We ran HSE06 (VASP, on relaxed structures, arrangements: 3) on the As jump along Si(0)-Si(2+)-O in model A of the SiO2/Si(001) interface (entry 32, Si-Si bond length 2.36 Å, Si-O-Si bond angle 142°) at an applied strain of -1.2% and found that its final-state energy relative to the initial state of the hop is 0.280 eV.